tetragonal In₂CuAu₉ (P4/mmm, #123) was studied in rVV10, where its DOS within ~0.4 eV of EF equals 0.329 states/eV per atom.

Within r²SCAN, the neutral v_{Cr} defect in orthorhombic TaZr₂CrC₄ (Cmmm, #65) (32 atoms per supercell) is found to have a DOS within ~0.4 eV of EF of 0.227 states/eV per atom, a spin polarisation in the vicinity of the Fermi level of 28.84 %, a net magnetic moment of the simulation cell (spin only) of 5.189 Bohr magnetons and a maximum atom-resolved spin moment of 2.414 Bohr magnetons.

Within optB86b-vdW, Fe5Ge3 (P63/mcm) is found to have a DOS within ~0.4 eV of EF of 0.974 states/eV per atom, a spin polarisation in the vicinity of the Fermi level of -58.71 % and a maximum atom-resolved spin moment of 2.302 Bohr magnetons. In the lab, Fe5Ge3 (B8_2, P63/mmc) shows an ordered moment of 2.4 μB (for Fe, 0 K, 2c site).

rhombohedral GaZn₂PtSc₄ (R3̄m, #166) was studied in r2SCAN-L, where its DOS within ~0.4 eV of EF equals 0.581 states/eV per atom.

Within HSE, the Cd_{Al} defect in tetragonal Al₂Pt₉Mg (P4/mmm, #123) (1 out of 8) is found to have a DOS within ~0.4 eV of EF of 0.527 states/eV per atom.

Within TM, the Co_{Ir} defect in cubic IrSc₂ (Fd3̄m, #227) (1 out of 8) is found to have a DOS within ~0.4 eV of EF of 0.830 states/eV per atom.

MgZr3N (Cmcm) was studied in HISS, where its DOS within ~0.4 eV of EF equals 0.436 states/eV per atom.

Within GGA-PBEsol, orthorhombic InPt₄Fe₃ (Pmmm, #47) is found to have a DOS within ~0.4 eV of EF of 0.714 states/eV per atom, a spin polarisation in the vicinity of the Fermi level of -47.31 % and a maximum atom-resolved spin moment of 3.008 Bohr magnetons.

Within r²SCAN, a neutral Ga vacancy (next to 5 Ga) in SrCuGa6 (P4/mmm) (32-atom cell) is found to have a DOS within ~0.4 eV of EF of 0.274 states/eV per atom.

tetragonal Mg₄Ca₅Sr (P4/mmm, #123) was studied in HISS, where its DOS within ~0.4 eV of EF equals 0.744 states/eV per atom.

Within r²SCAN, Hg substituting for In in Ca2Pt3InAl4 (P-4m2) (1 in 4) is found to have a DOS within ~0.4 eV of EF of 0.447 states/eV per atom.

Within r²SCAN, the Mo_{Hf} defect in hexagonal AlFe₃Hf₂ (P6₃/mmc, #194) (1 out of 12) is found to have a DOS within ~0.4 eV of EF of 0.631 states/eV per atom, a spin polarisation in the vicinity of the Fermi level of -3.32 %, a net magnetic moment of the simulation cell (spin only) of 25.64 Bohr magnetons and a maximum atom-resolved spin moment of 2.137 Bohr magnetons.

Within WC, a neutral La-on-Ba antisite in BaLa2Se3 (P-3m1) (24-atom cell) is found to have a DOS within ~0.4 eV of EF of 0.540 states/eV per atom.

Within r2SCAN+rVV10, Br substituting for S in Sc3Te2S2 (P-1) (1 in 10) is found to have a DOS within ~0.4 eV of EF of 0.373 states/eV per atom.

The neutral Sb_{Sn} defect in tetragonal Sn₂Sc₅Sb (I4/mcm, #140) (32 atoms per supercell) was studied in HSE, where its DOS within ~0.4 eV of EF equals 0.849 states/eV per atom.

Within GGA-PBEsol, orthorhombic Pt₂GeBi (Pbcm, #57) is found to have a DOS within ~0.4 eV of EF of 0.453 states/eV per atom, a G_VRH of 30.61 GPa, a Hill-averaged Young's modulus of 85.19 GPa, a Poisson's ratio νH in the Hill approximation of 0.392, a longitudinal wave velocity of the polycrystalline aggregate of 3.469 km/s and a polycrystalline transverse sound velocity of 1.464 km/s.

Within HISS, the Cl_{Se} defect in rhombohedral YCaSe₂ (R3̄m, #166) (1 out of 14) is found to have a DOS within ~0.4 eV of EF of 0.309 states/eV per atom.

Within GGA-PBEsol, cubic PtTa₃ (Pm3̄n, #223) is found to have a DOS within ~0.4 eV of EF of 0.994 states/eV per atom.

Within r²SCAN, the neutral v_{Ti} defect (8-fold site) in tetragonal Co₂IrTi₃ (P4/mmm, #123) (24 atoms per supercell) is found to have a DOS within ~0.4 eV of EF of 0.592 states/eV per atom and a spin polarisation in the vicinity of the Fermi level of 44.53 %.

Within vdW-DF-C09, L10 IrNb is found to have a DOS within ~0.4 eV of EF of 0.857 states/eV per atom.

The Nb_{Ta} defect in tetragonal AlTa₄Ge (P4/mcc, #124) (1 out of 16) was studied in HSE, where its DOS within ~0.4 eV of EF equals 0.449 states/eV per atom.

Within r²SCAN, Ru substituting for Fe (next to 1 B, 4 Fe, 1 Nb and 4 Ta) in TaNbFe2B2 (Amm2) (1 in 10) is found to have a DOS within ~0.4 eV of EF of 0.345 states/eV per atom, a spin polarisation in the vicinity of the Fermi level of -11.79 %, a net magnetic moment of the simulation cell (spin only) of 20.64 Bohr magnetons and a maximum atom-resolved spin moment of 2.724 Bohr magnetons.

Within r²SCAN, the Ga_{Au} defect (next to 2 In, 4 Mg and 3 Y) in monoclinic InAu₃Y₃Mg₂ (Cm, #8) (1 out of 9) is found to have a DOS within ~0.4 eV of EF of 0.557 states/eV per atom.

Within MGGAC, the neutral v_{Ir} defect in cubic Ir₂Yb (Fd3̄m, #227) (24 atoms per supercell) is found to have a DOS within ~0.4 eV of EF of 0.704 states/eV per atom.